ScTiNbB₆ (space group P6mm) by r²SCAN → r2SCAN electron-phonon resistivity at room temperature in the lowest-resistivity direction 9.57 micro-ohm cm
CaLuTaN₃ (space group C2/m) by HSE06 → density 9.81 g/cm³, ΔE vs. competing phases 67 meV/atom
ScTc₂ (space group P6₃/mmc) by r²SCAN → formation energy per atom -0.32 eV per atom
Pt₂Au₄Ga (space group I4/mmm) by r²SCAN → calculated band gap 0.00 eV
8H-SiC (space group P6₃mc) by DD-RSH-CAM → calculated energy by which the lowest direct gap exceeds the band gap with the DD-RSH-CAM functional 1.20 eV
Bi₅Ga₄O₁₁ (space group Pmc2₁) by r2SCAN+rVV10 → volume per atom 15.7 A^3/atom
YWB4 (space group Pbam) by r2SCAN with the gap of HSE06, with independent particles → Im(ñ) of the film at 248 nm 2.03, film n at 248 nm 2.65
CoNiPt(21̄1̄1) (space group P3₁12) by r²SCAN → surface energy 1.91 J/m²